Simulation summary

ScAu2 in I4/mmm / r2SCAN / volume 18.3 Å³/atom
Cs3Be2I7 in P6_3 / HSE06 / calculated band gap 4.06 eV
LiSbO2 in C2/c / HSE06 / calculated band gap 1.83 eV
iron tetraphosphide in P2_1/c / PBE / formation energy -0.35 eV/atom